Formula & Functional & Remark & Thermodynamic threshold (T = 0 K) [eV] \\
\hline
gas-phase dissociative ionization e⁻ + GaH(NMe3) → GaH⁺ + NMe3 + 2 e⁻ & CCSD(T)//ωB97X-D3(BJ) & not checked against measurements & 9.11 \\
the gas-phase dissociative electron attachment e⁻ + FeOBr2 → FeOBr⁻ + Br & ωB97M-V//ωB97X-D3(BJ) & not checked against measurements; unsure, as CCSD(T) disagrees & -1.27 \\